Crystal  Symmetry  System  Theory  Lowest zone-centre optic mode frequency (negative when imaginary) [1/cm]
CdZn3Se4  R3m  +2.4% biaxial strain in the (11-20) plane, other dimensions held  GGA-PBEsol  35.77
Zn4Te3Se  Amm2  -  GGA-PBEsol  12.37